Computed values

Q: What does r2SCAN meta-GGA give for Li5OCl3 (space group P63/mcm)?
A: The ΔH_f is -1.89 eV atom⁻¹.

Q: What does HSE06 hybrid DFT give for Hg2TeAt2 (space group P3)?
A: The calculated band-gap energy is 1.21 eV.